DFT results

With r2SCAN+rVV10, we obtain for MoRb3OCl4 (P4/mmm, No. 123) a heat of formation of -1.90 eV atom⁻¹.
Calculations on Co3MnO4 (cobalt manganese oxide) (Pmn2_1, No. 31) with r2SCAN+U yield a heat of formation of -1.42 eV atom⁻¹.